Simulation summary

Task: estimate the r2SCAN+rVV10 result for CePa₂O₇ (Immm).
Answer: average volume per atom 11.9 Å3/atom